| formula | space group | theory | basal-plane ρλ [10⁻¹⁶ Ω m²] | ρλ along the c-axis [10⁻¹⁶ Ω m²] | polycrystalline Poisson's ratio ν (Hill average) | longitudinal acoustic velocity (polycrystalline average) [km/s] | transverse sound velocity vt of the polycrystalline aggregate [km/s] | ΘD (elastic) [K] |
|---|---|---|---|---|---|---|---|---|
| CdCa2Sr | P4mm, tetragonal | PBEsol | 18.68 | 17.56 | 0.268 | 3.400 | 1.915 | 191.7 |